Computed values

hybrid DFT (HSE06) gives Sr2TeSe2 (I4/mmm) (at a pressure of 2 GPa) a change in volume of -5.135 %.

hybrid DFT (HSE06) gives BaAlBO3F2 (P63/m) (at a pressure of 12 GPa) a change in volume of -11.68 %.

DFT (r2SCAN) gives Cu2NiSn (R3m) (at a pressure of 7.5 GPa) a change in volume of -4.504 %.

DFT (r2SCAN) predicts that Pb3CdSe4 (I4/mmm) (at a pressure of 6 GPa) has a change in volume of -8.725 %.